Computed values

| formula | space group | system | theory | remark | result | experiment |
|---|---|---|---|---|---|---|
| CCr2PtW | P4/mmm, tetragonal | - | AM05 | - | average DOS within approximately ±0.4 eV of the Fermi level 0.966 states/eV per atom; maximum local spin moment 1.078 μ_B | - |
| AlLaO6P2 | R-3m, rhombohedral | - | MACE-MPA-0+D3(BJ) (machine-learned potential) | - | mean atomic volume 11.5 Å^3/atom | - |
| CaGe2Rh3 | P6/mmm, hexagonal | -3% uniaxial strain along [0001] | r²SCAN | doubtful | energy relative to the unstrained structure 12.03 meV/atom | - |
| Al3In2NP4 | R3m, rhombohedral | on the lattice of Ga2Al3NP4 | evGW0@r2SCAN | - | theoretical direct gap Eg,dir 0.771 eV | - |
| Cs5AuO2Te | P4/mmm | +1.5% uniaxial strain along [001] | SevenNet-l3i5 (machine-learned potential) | - | energy relative to the unstrained structure 0.708 meV/atom; uniaxial tensile stress (negative in compression) 0.357 GPa | - |
| NiSbSe4 | C2/m | - | rVV10 | - | formation energy from the elements -0.14 eV atom⁻¹ | - |
| Bi2SeO6 | Ccce | - | HSE12s | - | absorption edge at α = 10 μm⁻¹ 4.717 eV; reflectivity at 589 nm 16.04 %; real part of the complex refractive index at 589 nm 2.336; extinction coefficient k at 589 nm 0.000; real part of the complex refractive index at 193 nm 2.744; extinction coefficient k at 193 nm 1.651 | - |
| NbV5W4 | P4/mmm, tetragonal | on the lattice of NbW4Mo5 | GGA-PBEsol | - | B0 169 GPa | - |
| Ge7PbSeTe7 | Cm, monoclinic | -1.5% uniaxial strain along [100] | GGA-PBEsol | doubtful: the gap is so narrow that the bands may be inverted | reciprocal of the direction-averaged inverse hole effective mass 0.127 mₑ | - |
| CrMn6Ti5 | Immm, orthorhombic | -3% uniaxial strain along [010] | GGA-PBEsol | - | theoretical band-gap energy 0.00 eV | - |
| CoFeGe2Y | I-4m2, tetragonal | - | r²SCAN | - | average DOS within approximately ±0.2 eV of the Fermi level 0.478 states/eV per atom | - |
| BaCd2Mg5 | Immm, orthorhombic | - | MACE-MPA-0 (machine-learned potential) | - | VRH shear modulus G 15.65 GPa; isotropic Young's modulus in the Voigt–Reuss–Hill (VRH) scheme 39.72 GPa; ν (Hill average) 0.269; vL (polycrystal) 3.690 km/s; transverse elastic wave velocity in the polycrystal 2.074 km/s; Debye temperature from elastic wave velocities 227.3 K | - |
| As2In5N2Sb | R3m, rhombohedral | +1% uniaxial strain along [0001] | GGA-PBEsol | - | energy relative to the unstrained structure 0.715 meV/atom; uniaxial tensile stress (negative in compression) 1.014 GPa | - |
| weberite-type La3NbO7 | Pnma, orthorhombic | - | HSE | - | theoretical band-gap energy 4.62 eV | La3NbO7 (phase not stated): band gap = 3.9 eV (powder) |
| Cd2MgTe4Zn | P-42m, tetragonal | - | r²SCAN | - | lowest zone-centre optic mode frequency (negative when imaginary) 40.44 cm^-1 | - |
| GaO6ScY2 | R-3, rhombohedral | - | GGA-PBEsol | - | median of the energy distribution of optical transitions 8.263 eV | - |